First-principles data

B3LYP-D4/C-PCM with 12 explicit outer waters run on aqueous species Co(C₃H₄N₂)₂(H₂O)₄²⁺, octahedral, quartet, ligand bound by 2 ring N, protonated at ring N ×2; ligand, in any protonation state: pyrazole finished: ⟨r(Co–N_ring)⟩ = 2.104 Å, mean Co–O(water) bond distance = 2.151 Å, number of hydrogen bonds donated to outer-sphere water molecules = 8, count of accepted hydrogen bonds from outer-sphere water = 1
B3LYP-D4/C-PCM with 12 explicit outer waters run on aqueous species Co(C₂H₃N₄)(H₂O)₅⁺, octahedral, quartet, ligand bound by 1 ring N; ligand, in any protonation state: 3-amino-1,2,4-triazole finished: ⟨r(Co–N_ring)⟩ = 2.077 Å, mean Co–O(water) bond distance = 2.156 Å, number of hydrogen bonds donated to outer-sphere water molecules = 9, count of accepted hydrogen bonds from outer-sphere water = 7